First-principles data

In2Ga3Al3As8 (space group P3m1), -0.8% biaxial strain in the (10-10) plane by DFT-HSE06 => mean atomic volume 23.9 Å^3/atom
La6GeSb2 (space group Amm2) by DFT-r2SCAN => a-axis length 4.538 angstrom, b-axis lattice constant 14.86 angstrom, lattice constant c 8.543 angstrom, crystal density 6.627 g cm⁻³, average nearest-neighbor distance ⟨d_NN⟩ 3.155 angstrom
Sc4GaC2Pb (space group P-6m2, hexagonal) by DFT-PBEsol (remark: without LO-TO splitting) => maximum zone-center phonon frequency (no LO-TO splitting) 564 cm⁻¹
Bi2Si3O9 (space group P6_3/m, hexagonal), at 8 GPa by DFT-PBEsol => calculated direct band gap 3.451 eV
Hg2SnSiP4 (space group I-4, tetragonal), on the lattice of Hg2GeSiP4 by DFT-PBEsol => bulk modulus K 100 GPa
BaSrMg2Zn2N4 (space group Amm2) by DFT-HSE06 (remark: doubtful) => calculated direct band gap 0.426 eV
Mn4Pt5 (space group I4/mmm, tetragonal) by DFT-r2SCAN (remark: not the ground state) => enthalpy of formation -0.56 eV/atom
Fe2Ni12InGa (space group I4/mmm, tetragonal) by DFT-PBEsol => DOS near E_F (about ±0.4 eV) 0.824 states/eV per atom, spin polarization ratio near the Fermi energy -36.03 %, max. atomic spin moment m_s 2.810 Bohr magnetons